Calculated properties

Q: What does r2SCAN give for LiAgB$_2$S$_4$ [I$\bar{4}$] (under +1.12% shear between [110] and [001]) (remark: doubtful)?
A: The directionally averaged hole effective mass (harmonic mean) is 1.072 m0.

Q: What does HSEsol give for TaO$_2$ [I4$_1$/a] (under +1.5% shear between [110] and [001])?
A: The directionally averaged hole effective mass (harmonic mean) is 2.451 m0, the strain energy is 0.858 meV atom⁻¹ and the shearing stress is 1.588 GPa.